* trigonal MnAuCs2Cl6 in P-3m1: HSEsol net magnetization 0.40 μB/atom
* 211 MAX phase AlZr2C: DFT (LDA) density of states within about 0.2 eV of the Fermi energy 0.346 states/eV per atom